First-principles data

HSE gives In3AlSb2As2 (space group C2) (at 0.5 GPa) a volume of 29.8 Å³ per atom.
GGA-PBEsol predicts that Hf6CNO (space group P312) (-3% uniaxial strain along [1-100]) has a lowest optical phonon at the zone centre (negative if imaginary) of 89.78 cm⁻¹.